Calculated properties

| formula | case | functional | remark | bond length d(O-Si) [Å] | interatomic distance of the O-Ti bond (substrate to adsorbate) [Å] |
|---|---|---|---|---|---|
| Si$_{0.5}$Ge$_{0.5}$(100) with all dimers as OH–Si–Ge–H, alternating in orientation along the row | surface O atom (bonded to Si, and to Ti of the adsorbate; level with the adsorbate-free surface's top heavy atom) beside the adsorbed product of the step O-H* + TiCl4 → O-TiCl3* + HCl, θ = 0.82 nm⁻² | r2SCAN+rVV10 | one random arrangement of the alloy; the product may have lower forms | 1.67 | 1.74 |